With HSE06, we obtain for Mg2ZnS3 in Cmc21, no. 36 a calculated direct gap E_g^dir of 4.25 eV.
With HSE06, we obtain for ordered K0.5Na0.5OH in I4/mcm, no. 140 a calculated VBM–CBM gap of 5.41 eV.
With r2SCAN, we obtain for Mo2S3 in P21/m an incompressibility of 105 GPa.
Calculations on Mn2Ga in I4/mmm, no. 139 with PBEsol+DMFT at 600 K with a fixed double counting yield a smaller of the magnetic-ion shares of the valence and conduction band edge states in DMFT, taken as 0 when no gap exists or a wide band sets it of 0.00 %.
Calculations on SmCrTeO6 in P-31c, no. 163 with r2SCAN, at 300 K with vibrations yield an equilibrium volume at 300 K (r2SCAN + phonons) of 12.82 Å^3/atom.
Calculations on Mg2MnF6 in P-31m, no. 162 with the RPA on the spins' coupling (on r2SCAN+U's orbitals) (remark: too small to rank the orders) yield an E_AFM − E_FM (RPA) of 0.0 meV per magnetic atom.
With G0W0 with spin-orbit coupling, we obtain for In2Ga4O9 in P-3c1 a calculated VBM–CBM gap of 4.16 eV.
With r2SCAN, we obtain for Sc4NiAg3 in P4/mmm, no. 123 an atomic volume of 18.8 Å^3/atom.
With AFQMC on cohesion (against r2SCAN), we obtain for MgSnO3 in Pm-3m a cohesive energy correction ΔE_coh from AFQMC of -0.01 eV atom⁻¹.
With r2SCAN+U, we obtain for BaMoF7 in P21/c a modulus of rigidity of 10 GPa and an E of 27 GPa.
With G0W0@HSE06 with spin-orbit coupling, we obtain for SrSn3Te4 in R-3m, no. 166 (start: HSE06) a G0W0 class margin of 0.70 eV and an E_inv (G0W0, negative for inverted bands) of 0.70 eV.
With PBEsol+DMFT at 600 K with a fixed double counting, paramagnetic, we obtain for HfVSi in P4/nmm, no. 129 a DMFT gap in the paramagnetic phase of 0.0 eV, a ratio of the DMFT effective mass to the band mass of 1.18, a Sommerfeld parameter γ per f.u. in dynamical mean-field theory (DMFT) of 3.4 mJ/(mol K²), an instantaneous on-site magnetic moment m_inst (DMFT) of 1.835 μ_B and a long-lived local magnetic moment (DMFT) of 0.18 μ_B.
With r2SCAN, we obtain for CsCl-type MgRh in Pm-3m a total magnetic moment per atom of 0.00 μB/atom.
With r2SCAN, we obtain for a Th3Si4(001) slab in Immm, no. 71 a surface energy per unit area of 1.14 J/m^2.
Calculations on Li4Fe3Cr3Sb2O16 in Cm, no. 8 with r2SCAN+U yield a calculated direct gap E_g^dir of 1.96 eV and a calculated band gap in the presence of spin-orbit coupling of 1.61 eV.
Calculations on LiTeO2Br in P21/m, no. 11 with r2SCAN yield a density of 4.68 g/cm3, a decomposition energy ΔE_d (compound minus competing phases) of -7 meV per atom and a cohesive energy per atom of 3.52 eV atom⁻¹.